Calculations on Al2SeS (Pmn2_1) with PBE (remark: doubtful) yield an atomic volume of 25.6 Å^3/atom.